formula  symmetry  method  unscreened Drude plasma energy [eV]  lowest principal unscreened plasma frequency [eV]  ħω of the lowest plasmon [eV]  −ε1/ε2 at 633 nm  solar energy absorption of an opaque layer [%]  visible transmittance T_vis at a film thickness of 10 nm [%]
tetragonal BaMg4Ag2  P4_2/mnm, #136  DFT-r2SCAN  4.48  4.15  9.04  0.68  27  24